DFT results

Q: What does r2SCAN+rVV10 give for CaTiO$_3$ (010)/BiO$_2$ (100)?
A: The ideal work of separation (W$_{sep}$) is 1.16 J/m², the shortest distance across the interface is 2.01 angstrom and the interface dipole is 1.54 eV.

Q: What does r2SCAN give for a MoNi$_3$ contact on ZnO (10-10)?
A: The interfacial energy is 1.63 J/m².